Computed values

[LAK on r2SCAN geometries] InGaZnO4 (amorphous), O atom (bonded to 1 In, 1 Ga and 2 Zn; 2.86 Å from the defect) at interstitial H (charge -1; as a hydroxyl; nearest metals Ga at 2.5 Å, In at 2.6 Å, Zn at 2.8 Å, Zn at 2.9 Å and In at 3.1 Å) (remark: such values missed their lab check; a learned potential made the glass; it may ionize in a larger cell; metals trap two of the electrons, and in HSE06 such forms are almost never as stable as charge +1): ¹⁷O quadrupole coupling constant (C_Q) = -1.38 MHz